With DFT-r2SCAN, we obtain for As substituting for Bi (site 3 of 3) in Y4SbBi3 in P2/c (1 in 12) a substitution energy of -1.08 eV. Calculations on Ta incorporated on the Hf sublattice (Ta(Hf)) (4-fold site) in Hf2Ti6C5 in #8 (1 out of 4) with DFT-PBEsol yield a substitution energy of -0.12 eV. With DFT (LDA), we obtain for Pd incorporated on the Si sublattice (Pd(Si)) in zircon (ZrSiO4) (1 out of 6) (remark: doubtful: it includes the strain energy of another functional's geometry) a substitution energy of 11.11 eV. Calculations on Ge incorporated on the Si sublattice (Ge(Si)) in Zn2SnSiP4 in #82 (1 out of 5) with DFT-PBEsol yield a substitution energy of 0.43 eV.